| formula | symmetry | system | method | remark | result |
|---|---|---|---|---|---|
| triclinic In₄P₃Sb | P1 | neutral phosphorus vacancy (site 1 of 3), vs. pure elements, 32 atoms/cell | mBEEF | doubtful: it includes the strain energy of another functional's geometry | formation enthalpy 2.74 eV |
| monoclinic PdNb₂S₂Se₄ | C2/m | two-dimensional (2D) nanosheet, 2L | optB88-vdW | - | electronic DOS in a window of about ±0.2 eV centered on the Fermi energy 0.184 states/eV per atom |